Simulation summary

| compound | case | theory | remark | Zn 2p core-level shift (CLS) from the mean Zn binding energy in the pristine film [eV] |
|---|---|---|---|---|
| amorphous InGaZnO4 quenched at 3 K/ps | Zn atom (with a share of the trapped electrons; neighbours O at 1.97, 2.04 and 2.12 Å; nearest metal Ga at 2.55 Å; 1.8 Å from the defect) at an O vacancy (charge 0; the missing O was bonded to 2 Ga and 2 Zn; nearest metals Ga at 1.5 Å, Zn at 1.8 Å, Zn at 1.9 Å, Ga at 2.4 Å and Zn at 3.5 Å) | r2SCAN ΔSCF | not checked against measurements; a learned potential made the glass | 0.25 |
| amorphous indium gallium zinc oxide with an atomic ratio of In:Ga:Zn = 1:3:2 | Zn atom (neighbours O at 1.91, 1.98 and 2.05 Å; H at 1.65 Å; nearest metal Ga at 3.03 Å; 1.65 Å from the defect) at interstitial H (charge -1; as H on metal; nearest metals Zn at 1.7 Å, Zn at 1.7 Å, Zn at 2.4 Å, Zn at 3.1 Å and In at 3.1 Å) | LAK ΔSCF on r2SCAN geometries | not checked against measurements; a learned potential made the glass; usually not the lowest form at this charge; without the cell's charged background, about 0.2 eV higher per unit of positive charge | -0.25 |